Calculated properties

At the hybrid DFT (HSE06) level, Lu on Hf's site next to Si on Hf's site in monoclinic HfO2 (P21/c) (charge 0, spin 1/2, about C1 symmetry, nucleus: Lu with 7 O at 2.13 to 2.85 Å, part of the defect, 4.64 Å from the atom with the most spin) (remark: a lower, rearranged state exists; the isotropic part lacks core polarization) shows a ¹⁷⁵Lu isotropic hyperfine coupling constant A_iso of 7.49 MHz and an anisotropic ¹⁷⁵Lu hyperfine constant b (A∥ = a + 2b) of 2.91 MHz.